PtAl2 in Fm-3m, (100) slab, fluorite-type structure, 17.7 Å slab, with a stepped cut in a cell of 4.17 × 8.34 Å, on one of the slab's two faces, for the Pt atom 0.43 Å below the outermost atom by r²SCAN -> QTAIM atomic charge -2.56 e, d_min(Pt-Al) 2.4 Å
neutral Mn atom interacting with a neutral Hf atom in vacuum, pair energy minus the sum of the isolated-atom energies, lowest state found by scalar-relativistic MP2 (remark: not checked against measurements; lacks spin-orbit coupling, which matters here; less sure, as one determinant describes the pair poorly; far from CCSD(T), as second order isn't enough) -> V(r = 1.3 Å) 17.33 eV, V(r = 1.4 Å) 6.092 eV, V(r = 1.5 Å) 0.106 eV, V(r = 1.6 Å) -1.951 eV
TiB2 in P6/mmm, Ag atom occupying a B lattice site (Ag_B), chemical potentials bounded by the elemental phases or spontaneous vacancy formation, competing compounds not considered by optB86b-vdW on r2SCAN geometries (remark: not checked against measurements; may not be converged with the cell's size) -> defect formation energy of dissolved Ag, Ti-rich chemical potentials, bulk Ag reference 5.63 eV, defect formation energy of dissolved Ag, B-rich chemical potentials, bulk Ag reference 7.27 eV
amorphous oxide of In and Zn in the atomic ratio 1:1, O atom (bonded to 3 In and 1 Zn at 2.03 to 2.38 Å), pristine structure from quench run 3 by HSE06 on r2SCAN geometries (remark: such values missed their lab check; a learned potential made the glass) -> ¹⁷O C_Q 2.40 MHz
amorphous In-Ga-Zn oxide (In:Ga:Zn = 4:1:1), H atom (neighbours Zn at 1.81 Å (which has 4 O); nearest O at 1.86 and 2.51 Å) with the most spin in its sphere at interstitial H (charge 0; as H on metal; nearest metals Zn at 1.8 Å, Zn at 2.3 Å, Zn at 2.3 Å, Ga at 2.3 Å and Ga at 2.5 Å) by LAK on r2SCAN geometries (remark: a learned potential made the glass; the structure isn't a minimum in HSE06; this form is never the stable one in HSE06) -> isotropic hyperfine constant A_iso of ¹H 915 MHz, ¹H hyperfine coupling tensor principal component (smallest in magnitude) 913 MHz, ¹H hyperfine coupling tensor principal component (intermediate in magnitude) 914 MHz, ¹H hyperfine coupling tensor principal component (largest in magnitude) 918 MHz
neutral Rb atom interacting with a neutral Tc atom in vacuum, lowest-energy spin-unrestricted solution found by scalar-relativistic MP2 (remark: unlike r2SCAN's) -> net number of unpaired spins at a separation of 1.6 Å 2, net number of unpaired spins at a separation of 1.8 Å 2
(CH3)2NNH2 on EtCp-precovered Ru(0001) (1.9 EtCp/nm²), supercell area of 1.59 nm² by r2SCAN+rVV10//rev-vdW-DF2 (remark: the same calculation in rev-vdW-DF2 missed its lab check on clean surfaces) -> adsorption energy E_ads (negative = bound) -1.32 eV
aqueous-phase Ge–Si bond scission by HF2⁻ in the Ge(OSiH3)(SiH3)2-SiH3 model cluster for SiGe under native oxide, 1 M etchant, 3 more waters treated explicitly, associative channel by r2SCAN-D4/SMD//B3LYP-D4 (remark: this method missed its lab check) -> Gibbs energy change ΔG for forming the prereaction complex from the separated reactants at 25 °C 27.6 kJ/mol, free energy of TS1 with respect to the isolated reactants at 25 °C (Ge–F formation with 2 H transfers) 32.3 kJ/mol, Gibbs free energy of the intermediate (adduct) relative to the separated reactants at 25 °C 33.5 kJ/mol, Gibbs energy of the second transition state relative to the separated reactants (Ge-F forms, Ge-Si breaks and 2 H transfers, 25 °C) 142.2 kJ/mol, free energy of the product complex with respect to the isolated reactants at 25 °C -3.5 kJ/mol
gaseous AlCl2(NMe3), name: dichloro(trimethylamine)aluminium by binary-encounter-Bethe (BEB) theory on Hartree-Fock orbitals with an ωB97M-V threshold (remark: not checked against measurements) -> total electron-impact ionization cross section at 8 eV 0.306 Å², total electron-impact ionization cross section at 10 eV 0.802 Å², total electron-impact ionization cross section at 12 eV 1.27 Å², total electron-impact ionization cross section at 15 eV 3.22 Å², total electron-impact ionization cross section at 20 eV 7.41 Å², total electron-impact ionization cross section at 30 eV 13.5 Å²
fragmentation of gaseous Ni(O2CH) into Ni⁻ and O2CH upon electron attachment by B2GP-PLYP-D3(BJ)//ωB97X-D3(BJ) (remark: not checked against measurements) -> minimum energy thermochemically required for the reaction at 0 K 3.23 eV
amorphous Si3N4 with 4.3 NH2 and 4.3 NH per nm², C atom (bonded to H, O and C, and to N of the surface) of intact adsorbed butanal, coverage 0.86 per nm² by r2SCAN+rVV10 (remark: one small patch, and a learned potential made the glass; the surface is metastable, as it has a lower form; at best metastable, as a reacted form is lower) -> d(C–H) 1.10 Å, d(C–O) 1.39 Å, bond distance R(C–C) 1.52 Å, C–N(surf) bond length 1.53 Å, vertical offset Δz from the highest non-H atom of the pre-adsorption surface 0.0 Å
bare tungsten(110), reaction Zr(NMe2)4 → Zr(NMe2)3* + NMe2* (Zr(NMe2)4 = tetrakis(dimethylamido)zirconium) at a full inhibitor layer of acetylacetone (enol) (bound by Hacac → C5H7O2* + ½ H2; 2.7 per nm²), 1.48 nm² surface unit cell, gas-phase pressure of 10 Pa by transition-state theory on optB88-vdW//r2SCAN+rVV10 (remark: not checked against measurements; from a constrained structure, not a true saddle; the inhibitors move aside, over an unknown barrier; the product can fall back, so it assumes a further step that takes 1 s; with estimated vibrations) -> lg(r_net / s⁻¹) per site, competing pathways excluded, T = 150 °C -33.9, lg(r_net / s⁻¹) per site, competing pathways excluded, T = 250 °C -31.3, lg(r_net / s⁻¹) per site, competing pathways excluded, T = 350 °C -29.6
a free-standing (100) film of 6 cation layers cut from rutile (P42/mnm) TiO2, 2×2 cell, with 3 × (O replaced by 2 F) on each face per 54 Å² cell by r2SCAN on r2SCAN+rVV10 geometries (remark: not checked against measurements; these methods wrongly put other TiO2 phases below rutile) -> energy relative to the bulk rutile (P42/mnm) phase and free HF and H2O at 0 K -128.1 meV per cation
a-In–Ga–Zn–O with cation ratio In:Ga:Zn = 1:1:2, O atom (bonded to 4 Zn at 1.96 to 2.09 Å), pristine structure from quench run 3 by r²SCAN (remark: such values missed their lab check; a learned potential made the glass) -> ¹⁷O C_Q 4.58 MHz, EFG asymmetry parameter η 0.39
surface reaction SiCl3N(CH3)2* → SiCl2N(CH3)2* + Cl* on the Si-terminated PtSi(011) surface (axes b < a < c) by harmonic transition-state theory on rev-vdW-DF2 (remark: this method missed its lab check on barriers) -> log10 of the forward rate constant in s⁻¹ at 200 °C 6.8, log10 of the forward rate constant in s⁻¹ at 300 °C 7.8, log10 of the forward rate constant in s⁻¹ at 400 °C 8.6, log10 of the reverse rate constant in s⁻¹ at 300 °C, per site at unit coverages -5.2, log₁₀ of the surface reaction probability per collision from the gas phase at 300 °C -3.6
reaction SiOCH3* → CH3O* + Si* on Si-terminated HfSi(210) (axes b < c < a) by harmonic transition-state theory on optB88-vdW//rev-vdW-DF2 (remark: the same calculation in rev-vdW-DF2 missed its lab check on barriers) -> log10 of the forward rate constant in s⁻¹ at 200 °C 9.0, log10 of the forward rate constant in s⁻¹ at 300 °C 9.8, log10 of the forward rate constant in s⁻¹ at 400 °C 10.3, log10 of the reverse rate constant in s⁻¹ at 300 °C, per site at unit coverages 6.7
cyclo[CH2CH2CH2CHCH]* → cyclo[CH2CH2CHCHCH]* + H* on the Si-terminated (110) surface of Mo5Si3 by optB88-vdW//rev-vdW-DF2 (remark: not checked against measurements) -> reaction energy with each species adsorbed separately 0.38 eV
NiSi in Pnma, unsupported (010) film with a thickness of 1.17 nm, made, 7 atomic layers thick, top surface covered by an ordered hydrogen overlayer at 3.5 atoms nm⁻², T = 300 K, current ∥ [100], from atomic-sphere projections by r²SCAN -> G_layer/G_total (ballistic, layer 6 from the top, Ni/Si) 14.3 %, G_layer/G_total (ballistic, layer 7 from the top, Ni/Si) 19.2 %
an isolated pair of neutral Fe and Mo atoms, lowest electronic state found, relative to the separate atoms by scalar-relativistic MP2 (remark: not checked against measurements; less sure, as one determinant describes the pair poorly) -> V(r = 1 Å) 93.66 eV, V(r = 1.1 Å) 52.12 eV
unsupported (110) nanosheet comprising 3 cationic layers of orthorhombic Pbcn-HfO2, hkl relative to a 4.9 Å × 5.7 Å × 5.2 Å cell, unpassivated by r2SCAN+rVV10 (remark: not checked against measurements; the k-mesh can miss a band edge) -> EA (bulk band edge, mean of both faces) 1.71 eV
Pd7P3 in R-3 by RPBE//rev-vdW-DF2 (remark: not checked against measurements; counts from a falsely ferromagnetic state of an element) -> formation energy from the elements (from solid Pd and black phosphorus) -0.48 eV/atom
one excess K atom in amorphous carbon hydrogenated to 36 at.% H, net charge 0, mean of the cells by r²SCAN (remark: the glass is a bond-switching model; charge or spin leaves the guest in some cells) -> q_Bader(K) at the migration saddle 0.81 e, saddle-point net spin moment for migration 1 μB, distance between K and the closest neighboring atom in the activated state of migration 2.09 Å, host strain energy at the saddle point of the hop 0.61 eV
(101) surface of α-cristobalite SiO2 with 4.9 Si–H bonds per nm², reaction Si-H* + aniline → Si-NHPh* + H2, 1.63 nm² surface unit cell, gas-phase pressure of 10 Pa by transition-state theory on r2SCAN+rVV10 (remark: this method missed its lab check on sticking probabilities) -> lg(r_net / s⁻¹) per site, competing pathways excluded, T = 150 °C -16.8, lg(r_net / s⁻¹) per site, competing pathways excluded, T = 250 °C -13.7, lg(r_net / s⁻¹) per site, competing pathways excluded, T = 350 °C -11.6, lg(r_net / s⁻¹) per site, competing pathways excluded, T = 450 °C -10.0
(Al2Ga)≡N• dangling bond near the Si3N4/polar Al0.25Ga0.75N interfaces, N-face Al0.25Ga0.75N(000-1)/Si3N4, interface no. 2, 1.0 Å on the Al0.25Ga0.75N side by HSE06 (remark: one site in one model; this method failed its lab check on Si and SiC) -> defect level above the Al0.25Ga0.75N VBM for a change of charge from 0 to -1 with atoms frozen in the initial-state geometry 2.22 eV, relaxation energy after the vertical transition from charge 0 to -1 0.78 eV, defect level above the Al0.25Ga0.75N VBM for a change of charge from -1 to 0 with atoms frozen in the initial-state geometry 0.82 eV, relaxation energy after the vertical transition from charge -1 to 0 0.62 eV, mass-weighted structural difference between the equilibrium geometries in charge states 0 and -1 1.7 amu^½ Å
bare molybdenum(110), reaction AlEt3 → C6H14Al* + H* (by C-H scission; AlEt3 = triethylaluminium) at a full inhibitor layer of butanethiol (bound by BuSH → C4H9S* + ½ H2; 5.9 per nm²), less one molecule per cell,, surface cell area 1.54 nm² by optB88-vdW//r2SCAN+rVV10 (remark: not checked against measurements; the inhibitors move aside, over an unknown barrier) -> reaction energy before product desorption, relative to the separated reactants 0.97 eV
amorphous In-Ga-Zn oxide (In:Ga:Zn = 1:3:2), O atom (bonded to 2 Ga and 1 Zn; 2.80 Å from the defect) at an O vacancy (charge +2; the missing O was bonded to 3 Ga; nearest metals Ga at 2.3 Å, Ga at 2.6 Å, Ga at 2.8 Å, Ga at 2.8 Å and Zn at 2.9 Å) by HSE06 on r2SCAN geometries (remark: such values missed their lab check; a learned potential made the glass) -> ¹⁷O C_Q 5.71 MHz
tetragonal (P42/nmc) ZrO2 with Y on 6.25% of the cation sites, Si on 3.12% of the cation sites and compensating vacancies on 1.56% of the O sites, stress-free, one quasi-random Zr29Y2SiO63 cell by r2SCAN+rVV10 (remark: this method missed its lab check) -> tr(ε^S)/3 (static, relative) 36.2, lowest eigenvalue of the clamped static dielectric tensor 22.7, intermediate principal static dielectric constant at constant strain 41.0, highest principal static k value at fixed strain 45.1
4H-SiC in P63mc, O atom occupying a C lattice site (O_C), 4H polytype, charge +1, spin 1/2, on the hexagonal site of C, about Cs symmetry, nucleus: O with 3 Si at 1.83 to 1.85 Å, part of the defect, 2.6 Å from the atom with the most spin by r2SCAN on HSE06 geometries (remark: in a test radical the isotropic part was over 25% off the all-electron value) -> isotropic hyperfine parameter a for ¹⁷O -197 MHz, electron–nuclear dipolar coupling constant T for ¹⁷O (A∥ = A_iso + 2T) -8.60 MHz
beta-Ga2O3 in C2/m, interstitial Ga, net spin 1 μB at charge +2 and 0 μB at charge +1 by DD-r2SCAN (remark: one charge is never the lowest (negative U); such barriers missed their lab check, and real ones can be far lower) -> ΔE_b for e⁻ capture (Marcus), initial charge state +2 0.00 eV
4L MoS2 (AbA-CaC-BcB-CbC), stacking listed bottom to top, anions in uppercase by optB86b-vdW (remark: not checked against measurements) -> electrostatic potential offset of layer 2 relative to layer 1 (averaged over each layer's atoms, layers labelled from the bottom) 66.5 mV, electrostatic potential offset of layer 3 relative to layer 2 (averaged over each layer's atoms, layers labelled from the bottom) 58.0 mV, electrostatic potential offset of layer 4 relative to layer 3 (averaged over each layer's atoms, layers labelled from the bottom) -7.9 mV
an isolated pair of neutral K and La atoms, lowest electronic state found, relative to the separate atoms by scalar-relativistic r2SCAN (remark: not checked against measurements; r2SCAN's free La atom has a configuration that isn't the lowest in CCSD(T)) -> V(r = 2.8 Å) 0.021 eV, V(r = 3 Å) -0.247 eV
amorphous-phase InGaZnO4, H atom (neighbours Ga at 1.60 Å (which has 3 O), Zn at 1.82 Å (4 O); nearest O at 2.50 and 2.62 Å) at interstitial H (charge -1; as H on metal; nearest metals Ga at 1.6 Å, Zn at 1.8 Å, Zn at 2.9 Å, Ga at 3.1 Å and Zn at 3.5 Å) by LAK on r2SCAN geometries (remark: such values missed their lab check, which had only other elements; a learned potential made the glass; usually not the lowest form at this charge; includes a lasting rearrangement of the glass) -> ²H quadrupolar coupling constant (C_Q) 0.062 MHz, EFG asymmetry parameter η 0.49